First-principles data

In experiments on PdSi (Pnma), the formation enthalpy is -57.7 kJ/mol, or -0.299 eV/atom (298 K).
Task: estimate the DFT-r2SCAN result for MnP-type PdSi (Pnma).
Answer: formation energy -0.51 eV per atom

Q: What does DFT-r2SCAN give for BaNi₂Ge (Pmmn, #59)?
A: The formation energy is -0.39 eV per atom.

Task: estimate the r2SCAN0 result for Ca₁₆Zr₁₅MoO₄₈ (P1̄, #2).
Answer: formation energy -3.58 eV per atom

Task: estimate the DFT-r2SCAN result for Ca₇AlIr₁₆O₄₈ (Cm, #8).
Answer: formation energy -1.37 eV per atom